Formula & Space group & Case & Functional & Remark & Result \\
\hline
rhombohedral Cs$_2$LuScTe$_4$ & R$\bar{3}$m, no. 166 & m/n superlattice, m = 1, n = 1 & HSE06 hybrid DFT & - & density 5.546 g/cc; mean distance to the closest neighbouring atom 3.211 angstrom; unit-cell parameter a 4.415 angstrom; lattice constant c 52.99 angstrom; mean Lu–neighbor distance (6 nearest neighbors) 3.054 angstrom; mean Sc–neighbor distance (6 nearest neighbors) 2.988 angstrom \\
tetragonal ordered Fe$_2$Rb$_{0.5}$K$_{0.5}$Se$_2$ & P4/nmm, no. 129 & m/n superlattice, m = 2, n = 2 & r2SCAN meta-GGA & - & D(E) averaged from about 0.4 eV below to about 0.4 eV above E$_F$ 0.607 states/eV per atom; spin polarization near the Fermi level -43.80 %; largest local magnetic moment (spin contribution) 3.095 Bohr magnetons \\
AlSiSb & P3m1 & - & HSE06 hybrid DFT & - & density 3.748 g/cc; mean distance to the closest neighbouring atom 2.541 angstrom; unit-cell parameter a 4.173 angstrom; lattice constant c 10.39 angstrom; mean Sb–neighbor distance (4 nearest neighbors) 2.612 angstrom \\
hexagonal MnIr$_3$ & P6$_3$/mmc, no. 194 & - & PET-OMat-S (machine-learned potential) & not the ground state & V/N 13.8 Å³ per atom \\
NbS$_2$H & - & freestanding sheet, bilayer, one layer rotated by 180°, S directly above S & HSE03 & - & IP 6.82 eV \\
delafossite CuAlO2 & R-3m & - & DSH & - & onset energy of strong light absorption (abs. coeff. 10/μm) 4.962 eV; reflectivity R(λ = 589 nm) 12.01 %; refractive index at a wavelength of 589 nm 2.061; extinction coefficient k at 589 nm 0.000; refractive index at a wavelength of 193 nm 2.114; extinction coefficient k at 193 nm 1.908 \\
monoclinic Sc$_4$Ag$_2$MgCu & C2/m, no. 12 & m/n superlattice, m = 2, n = 2 & r2SCAN meta-GGA & - & V/N 19.9 Å³ per atom \\
NiSiGe & P4/nmm & 1 + 1 superlattice & SevenNet-0 (machine-learned potential) & - & heat of formation -0.29 eV/atom \\
cubic TiMnCoGa & F$\bar{4}$3m, no. 216 & - & DFT (PBEsol) & - & V/N 12.2 Å³ per atom \\
rhombohedral Mg$_2$PtCu$_3$ & R$\bar{3}$m, no. 166 & - & HSE06 hybrid DFT & - & D(E) averaged from about 0.4 eV below to about 0.4 eV above E$_F$ 0.199 states/eV per atom \\
monoclinic Cu$_5$Au$_5$Sn$_2$ & P2, no. 3 & m/n superlattice, m = 1, n = 1 & DFT-LDA & - & D(E) averaged from about 0.4 eV below to about 0.4 eV above E$_F$ 0.292 states/eV per atom \\
trigonal TaTi & P$\bar{3}$m1, no. 164 & m/n superlattice, m = 2, n = 2 & vdW-DF-C09 & - & D(E) averaged from about 0.4 eV below to about 0.4 eV above E$_F$ 1.338 states/eV per atom \\
hexagonal HfZrCSe & P$\bar{6}$m2, no. 187 & - & DFT (PBEsol) & - & heat of formation -1.29 eV/atom \\
LaSc3P4 & Cmmm & - & MACE-MPA-0 (machine-learned potential) & - & heat of formation -1.45 eV/atom \\
FeCoSi & Pnma & - & HSE06 hybrid DFT & doubtful: it relaxed to a cell whose proportions differ from the given one's by over 8% & D(E) averaged from about 0.4 eV below to about 0.4 eV above E$_F$ 0.237 states/eV per atom; spin polarization near the Fermi level -8.03 %; largest local magnetic moment (spin contribution) 2.949 Bohr magnetons \\
orthorhombic InBAl$_4$P$_2$Sb$_4$ & Pmm2, no. 25 & m/n superlattice, m = 2, n = 2 & r2SCAN meta-GGA & - & heat of formation -0.13 eV/atom \\